Simulation summary

SiI$_{4}$ on an amorphous HfO$_{2}$ film surface with [OH] = 6.7 nm⁻², coverage 0.84 per nm², reacted: split into SiI3 (on O) and I (on Hf), 1 I-Si bond opened by RPBE-D3//r2SCAN+rVV10 (remark: not checked against measurements; one small patch, and a learned potential made the glass; other products may be lower) -> reactive adsorption energy from the gas (negative if exothermic) -1.93 eV
conversion of adsorbed NbF$_{5}$ and adsorbed SiCl$_{3}$ into adsorbed NbF$_{4}$ and adsorbed SiCl$_{3}$F on Si-terminated NbSi$_{2}$(10-12) by harmonic transition-state theory on optB88-vdW//rev-vdW-DF2 (remark: the same calculation in rev-vdW-DF2 missed its lab check on barriers; further bonds break past the saddle) -> log10 of the forward rate constant in s⁻¹ (200 °C, per site at unit coverages) 8.4, log10 of the forward rate constant in s⁻¹ (300 °C, per site at unit coverages) 9.2, log10 of the forward rate constant in s⁻¹ (400 °C, per site at unit coverages) 9.8, log10 of the backward rate constant in s⁻¹ (300 °C, per site at unit coverages) 6.1